First-principles data

Crystal	Symmetry	Case	Theory	Remark	Result
F at the Σ3 (112)[1-10] symmetric tilt grain boundary in fcc Rh	-	substituting on the most open Rh site, one solute atom per 0.71 nm²	DFT (r2SCAN)	this method missed its lab check	segregation energy from substitutional solution in bulk rhodium (negative when the solute is bound) -1.05 eV
D022 Al3Ti	I4/mmm	r2SCAN structure	r2SCAN + Boltzmann transport with a constant mean free path	this method missed its lab check	apparent carrier concentration from the magnitude of the mean Hall coefficient at 295 K 2.79 ×10²² cm⁻³; Hall mobility per nm of mean free path at 295 K 1.56 cm²/(V s)
surface reaction Ti(NH)Br2(ads) → Ti(HBr)NBr(ads) on TiN(100) with N/Ti termination	-	-	harmonic transition-state theory on optB88-vdW//rev-vdW-DF2	the same calculation in rev-vdW-DF2 missed its lab check on barriers	log₁₀ of the forward rate constant kf (s⁻¹) at 200 °C -17.0; log₁₀ of the forward rate constant kf (s⁻¹) at 300 °C -11.7; log₁₀ of the forward rate constant kf (s⁻¹) at 400 °C -7.9; base-10 logarithm of the reverse reaction rate constant in s⁻¹ at 300 °C 11.6
one Fe atom on free-standing pristine monolayer h-BN	-	-	HSE06+rVV10 on r2SCAN+rVV10 geometries	not checked against measurements; assumes that the spin changes freely	through-plane migration barrier across the sheet from the landing site 6.05 eV
bare C54 TiSi2(001) surface	-	reaction Ru(cymene)(chd) → Ru(chd)* + cymene* (Ru(cymene)(chd) = (1,3-cyclohexadiene)(p-cymene)ruthenium), 1.57 nm² supercell	optB88-vdW//r2SCAN+rVV10	r2SCAN+rVV10 missed its lab check on barriers; a higher saddle may lie on the way; a lower path may exist; its electronic state is in doubt; other bonds change too; the saddle covers only part of the step; the saddle may be that of another motion; the slab has a lower form	apparent activation energy relative to the separated reactants -2.18 eV
bare tungsten(110)	-	reaction Mo(C6H6)2 → C12H11Mo* + H* (by C-H scission) at a full inhibitor layer of aniline (bound by aniline → C6H6N* + ½ H2; 2.0 per nm²), 1.48 nm² supercell	r2SCAN+rVV10	a spectator ligand has slipped on or left its metal; an unconfirmed saddle; other bonds change too	TS bond length of the reacting C–H pair 1.57 Å; TS bond length of the reacting H–W pair 1.82 Å; TS bond length of the reacting C–W pair 2.03 Å
bare CoSi2(111), ending in a Si-Co-Si trilayer	-	surface Si atom (bonded to H, 3 Co and 3 Si; 0.1 Å below the adsorbate-free surface's top heavy atom) beside reacted SiH3(NiPr2) (split into C6H16NSi (on Co and Si) and H (on Co and Si)), coverage 0.91 per nm²	r2SCAN on r2SCAN+rVV10 geometries	other products may be lower	net Bader charge of the silicon atom in the ground state 0.85 e; final-state partial charge on Si from Bader analysis, including the charge of the core hole -0.26 e
3C-carborundum	-	Au dopant on a Si site (AuSi)	r2SCAN with HSE06 band edges	such peaks were too low in GaN	PL peak position for radiative electron capture by the +1 charge state 1.19 eV
InGaZnO4 quenched into the amorphous state at 3 K ps⁻¹	-	Ga atom (bonded to 5 O; 2.90 Å from the defect) at an O vacancy (charge 0; the missing O was bonded to 3 In; nearest metals In at 1.7 Å, In at 2.1 Å, In at 2.4 Å, Ga at 2.9 Å and Ga at 3.5 Å)	HSE06 on r2SCAN geometries	such values missed their lab check; a learned potential made the glass	C_Q(⁷¹Ga) -14.2 MHz
nitrogen adatom on a clean titanium (0001) surface	-	coverage of 0.84 nm⁻²	vdW-DF2	-	shortest N(adsorbate)-Ti(surface) bond length 1.93 Å
Zn impurity at the (10-13) symmetric tilt boundary with [1-210] tilt axis in hexagonal close-packed Ru	-	preferred segregation site, areal solute density 1/0.67 nm⁻²	DFT (r2SCAN)	-	shortest Zn–Ru interatomic distance involving the solute 2.52 Å; Bader charge of the Zn solute 0.28 e; Voronoi cell volume of the Zn solute 14.3 Å³
OH-terminated α-cristobalite SiO2(101) bearing 4.9 single Si–OH groups per square nanometer	-	O atom (in C2H7O3Si; bonded to C and Si; one of 2 alike) of the adsorbed product of the step O-Si(nPr)(OMe)2* + H2O → O-Si(OH)(OMe)2* + C3H8 (earlier: Si(nPr)(OMe)3 binds at O-H and loses OMe as MeOH), surface coverage 0.61 nm⁻²	HSE06 ΔSCF on r2SCAN+rVV10 geometries	not checked against measurements; the product may have lower forms	core-level O 1s binding-energy shift (relative to O bonded to C and Si in gaseous Si(nPr)(OMe)3) 0.39 eV